At the r²SCAN level, ordered BeSe0.4Te0.6 (space group I-4m2, No. 119) (at p = 3 GPa) shows a calculated lowest direct bandgap of 2.256 eV.